Simulation summary

## Cd2Au4Ca (I4/mmm, #139), substitutional Ni on the Au site (NiAu), 1 in 16
DFT-r2SCAN results
substitutional energy: 1.04 eV

## NiPtNb2 (P4/mmm, #123), substitutional Zn on the Ni site (ZnNi), 1 in 8
DFT-PBEsol results
substitutional energy: 0.22 eV

## Zn6Cu5Pd (C2/m, #12), substitutional Li on the Zn site (LiZn) (next to 6 Cu, 2 Pd and 4 Zn), 1 in 18
SevenNet-0 (machine-learned potential) results
substitutional energy: -0.14 eV

## ordered Si0.5Ge0.5O2 (Cmmm, #65), substitutional Sb on the Si site (SbSi), 1 in 4
DFT-r2SCAN results
remark: doubtful: it includes the strain energy of another functional's geometry
substitutional energy: 6.65 eV

## cation-ordered rock-salt NbLi3O4, substitutional Sn on the Nb site (SnNb), 1 in 4
DFT-PBEsol results
substitutional energy: 6.65 eV

## BaYZn2Ge2 (P63/mmc), Cu substituting for Zn, 1 in 12
DFT-PBEsol results
remark: doubtful: the cells may be in different spin or electronic states, so their differences needn't come from the stated change
substitutional energy: -0.07 eV

## NiRh3Ca2 (R-3m, #166), substitutional Co on the Ni site (CoNi), 1 in 4
MACE-MPA-0 (machine-learned potential) results
substitutional energy: 0.46 eV

## KGaSb4 (Pnma), Al substituting for Ga, 1 in 8
SOGGA results
remark: doubtful: it includes the strain energy of another functional's geometry
substitutional energy: 0.15 eV

## W3ReSSe7 (P1), Mo substituting for W (next to 2 S and 4 Se), 1 in 6
PET-OMAD-S (machine-learned potential) results
remark: doubtful: it includes the strain energy of another functional's geometry
substitutional energy: -0.27 eV

## Hf10VSnSb4 (C2), Zr substituting for Hf (6-fold site), 1 in 20
PET-MAD-S 1.6 (machine-learned potential) results
substitutional energy: -0.29 eV

## AsSe2 (C2/m, #12), substitutional Sb on the Se site (SbSe) (site 3 of 4), 1 in 24
r²SCAN+D3(BJ) results
substitutional energy: 0.60 eV

## Zn3HgSeTe3 (P3m1, #156), substitutional Bi on the Te site (BiTe) (next to 1 Hg and 3 Zn), 1 in 12
N12 results
substitutional energy: 1.65 eV

## CsSr2Nb3O10 (P4/mmm), Ta substituting for Nb (6-fold site), 1 in 6
DFT-r2SCAN results
remark: doubtful
substitutional energy: -0.77 eV

## La2YNi (P4mm), Fe substituting for Ni, 1 in 8
r²SCAN+rVV10 results
substitutional energy: 1.57 eV

## AuPd2Se3 (P-3m1, #164), substitutional Sb on the Au site (SbAu), 1 in 6
DFT-r2SCAN results
substitutional energy: -0.85 eV

## Co8WTa3 (P3m1, #156), substitutional Hf on the Ta site (HfTa) (next to 12 Co, 1 Ta and 3 W), 1 in 9
SG4 results
remark: doubtful: it includes the strain energy of another functional's geometry
substitutional energy: -0.19 eV

## BaGe3 (I4/mmm, #139), substitutional Sr on the Ba site (SrBa) (12-fold site), 1 in 8
MACE-MPA-0 (machine-learned potential) results
substitutional energy: 0.07 eV

## Ga2ZnPt2 (P-3m1, #164), substitutional Ag on the Zn site (AgZn), 1 in 6
optB86b-vdW results
remark: doubtful: it includes the strain energy of another functional's geometry
substitutional energy: 0.96 eV

## Sn2Zr6O (P4/mnc, #128), substitutional Ti on the Zr site (TiZr) (13-fold site), 1 in 24
DFT-PBEsol results
substitutional energy: 0.37 eV

## ordered Mg0.4Cd0.6S (R3m, #160), substitutional Cu on the Mg site (CuMg) (site 1 of 2), 1 in 8
MACE-MPA-0 (machine-learned potential) results
substitutional energy: 2.72 eV

## RbTe (Pbam), Ba substituting for Rb, 1 in 16
DFT-HSE06 results
substitutional energy: -0.55 eV

## Zn2Cd2S3Te (R3m, #160), substitutional Se on the Te site (SeTe), 1 in 4
DFT-PBEsol results
substitutional energy: -0.77 eV

## Al4CuAg5 (Pm, #6), substitutional Au on the Ag site (AuAg) (site 4 of 5), 1 in 20
optPBE-vdW results
remark: doubtful: it includes the strain energy of another functional's geometry
substitutional energy: -0.47 eV

## Ag3Ba5 (Fmmm, #69), substitutional Mg on the Ag site (MgAg) (10-fold site), 1 in 12
DFT-HSE06 results
substitutional energy: 0.23 eV

## BiAlCd2O6 (R3, #146), substitutional Zn on the Cd site (ZnCd) (site 2 of 2), 1 in 8
DFT-PBEsol results
substitutional energy: -0.21 eV

## CaLaIr (Pnma), Hf substituting for Ca, 1 in 8
DFT-HSE06 results
remark: doubtful: it includes the strain energy of another functional's geometry
substitutional energy: 0.42 eV

## In5AgLa (P4/mmm, #123), substitutional Sr on the La site (SrLa), 1 in 4
OFR2 results
substitutional energy: 0.80 eV

## MoPt2-type Pt2W, substitutional Na on the W site (NaW), 1 in 9
DFT-r2SCAN results
substitutional energy: 1.32 eV

## Rb2SrCaAs2 (P-4m2), Si substituting for As, 1 in 8
DFT-PBEsol results
substitutional energy: 2.70 eV

## infinite-layer SrCuO2 (P4/mmm), Ce substituting for Sr, 1 in 8
DFT-r2SCAN results
remark: doubtful
substitutional energy: -3.30 eV

## VY2PO8 (I-4m2, #119), substitutional Sb on the P site (Sb_P), 1 in 4
TM results
remark: doubtful: it includes the strain energy of another functional's geometry
substitutional energy: 4.65 eV

## Al2Cu2STe3 (C2, #5), substitutional P on the S site (PS), 1 in 4
DFT-r2SCAN results
substitutional energy: 1.41 eV